Simulation summary

* SnAs3 [Pmm2]: MACE-MPA-0 (machine-learned potential) (remark: doubtful: it relaxed to a cell whose proportions differ from the given one's by over 8%) volume 23.9 Å³/atom
* RbCl2F [P4/mmm]: HSE formation energy -1.40 eV/atom
* InZr3 [P63/mmc]: HSE (remark: without LO-TO splitting) highest zone-center phonon frequency 208 cm-1
* InAuSr [P-1]: HISS density of states within about 0.4 eV of the Fermi level 0.425 states/eV per atom
* HfTiS2Se2 [P-3m1], under 6 GPa pressure: LDA density of states within about 0.2 eV of the Fermi level 0.221 states/eV per atom
* β-Ga2O3, biaxially strained by -1.2% in the (100) plane: HSE calculated smallest direct gap 4.277 eV; vs expt.: unstrained Ga2O3 (β, C2/m): smallest direct gap = 4.9 eV (ARPES)
* Ga2ZnBaGe [I-4m2]: SevenNet-0 (machine-learned potential) formation energy -0.41 eV/atom
* NiSe2 [P-3m1], (0001) biaxial strain, ε∥ = +2.4%, ε⊥ = 0: r2SCAN+D3(BJ) (remark: without LO-TO splitting) highest zone-center phonon frequency 264 cm-1
* AlInPt6 [P4/mmm]: GGA-PBEsol (remark: without LO-TO splitting) highest zone-center phonon frequency 252 cm-1
* IrO2 [P42/mnm], +2% uniaxial strain along [100], other dimensions held: PET-OMAD-S (machine-learned potential) energy relative to the unstrained cell 4.133 meV/atom, uniaxial stress, positive in tension 6.240 GPa
* Ti3La4O12 [R-3], (0001) biaxial strain, ε∥ = +2.25%, ε⊥ = 0: GGA-PBEsol static dielectric constant 156.1
* HfBaLi2O4 [I-42m]: DD-RSH-CAM calculated smallest direct gap 7.350 eV